Computed values

We ran r²SCAN on Pb₄SnSe₃Te₂ [Cm, No. 8] (remark: doubtful) and found that its direction-averaged hole mass m_h (harmonic mean) is 0.124 m0.

We ran r²SCAN+rVV10 on PbSn3O4 [Cm] and found that its direction-averaged hole mass m_h (harmonic mean) is 0.887 m0.

When GeC₅ [P3m1, No. 156] (biaxially strained by +1.2% in the (0001) plane) is calculated with GGA-PBEsol, the direction-averaged hole mass m_h (harmonic mean) is 0.454 m0, the E_strain is 4.653 meV atom⁻¹ and the mean biaxial stress (tension positive) is 8.153 GPa.

When Cu₂InAlSe₄ [P3̄m1, No. 164] (uniaxially strained by +1.5% along [112̄0]) is calculated with GLLB-SC, the direction-averaged hole mass m_h (harmonic mean) is 0.657 m0.

When ordered W₀.₅Mo₀.₅Te₂ [P3̄m1, No. 164] (biaxially strained by -1.5% in the (0001) plane) is calculated with rev-vdW-DF2, the direction-averaged hole mass m_h (harmonic mean) is 0.591 m0, the E_strain is 5.767 meV atom⁻¹ and the mean biaxial stress (tension positive) is -2.420 GPa.

We ran PBEsol+D3 on ordered Ga₀.₂Al₀.₈P [Imm2, No. 44] and found that its direction-averaged hole mass m_h (harmonic mean) is 0.320 m0.

We ran GGA-PBE on WMo3S5Se3 [Cm] and found that its direction-averaged hole mass m_h (harmonic mean) is 0.754 m0.

We ran GGA-PBE on YScAlN₃ [C2/m, No. 12] (P = 3 GPa) and found that its direction-averaged hole mass m_h (harmonic mean) is 0.409 m0.

We ran SCAN on ordered Ge₀.₅Si₀.₅O₂ [P321, No. 150] (remark: doubtful) and found that its direction-averaged hole mass m_h (harmonic mean) is 2.177 m0.

We ran rev-vdW-DF2 on CsRbNaScF₆ [P4/nmm, No. 129] (remark: doubtful) and found that its direction-averaged hole mass m_h (harmonic mean) is 5.290 m0 and its largest normal-mode wavenumber at the simulation cell's Brillouin-zone center is 502.8 cm-1.

When rhombohedral perovskite cesium triiodogermanate is calculated with GGA-PBEsol, the direction-averaged hole mass m_h (harmonic mean) is 0.052 m0.

When Mg₂SnGeO₆ [R3, No. 146] (uniaxially strained by -0.8% along [11̄00]) is calculated with GGA-PBEsol (remark: doubtful), the direction-averaged hole mass m_h (harmonic mean) is 1.838 m0.